Calculated properties

thermal ALD of NiSi2 on Si-terminated NiSi2(111) from Ni(EtCp)2, then SiH3N(CH3)2, doses: 10 Pa for 2 s then 100 Pa for 10 s, with 5 s purges
functional: a mean-field microkinetic model on rev-vdW-DF2 (worse than guessing on published processes)
remark: this model missed its lab check; growth from the precursor alone may be false; the model has no sink for the precursor's carbon, so any that stays limits growth; saturation is unsure, as dense layers rebuild the surface; rests on which adsorbates are assumed to crowd each other
minimum temperature of the ALD window, scanned from 50 to 400 °C: 100 °C

thermal ALD of Ni on Ni(111) from NiCp(NO), then chd, doses: 10 Pa for 2 s then 100 Pa for 10 s, with 5 s purges, chd: 1,3-cyclohexadiene
functional: a mean-field microkinetic model on rev-vdW-DF2 (worse than guessing on published processes)
remark: this model missed its lab check; may miss an oxide, with no Hubbard U; the model has no sink for the precursor's carbon, so any that stays limits growth; the precursor may go on decomposing, so the real window may end far lower; the film may be impure
minimum temperature of the ALD window, scanned from 50 to 400 °C: 225 °C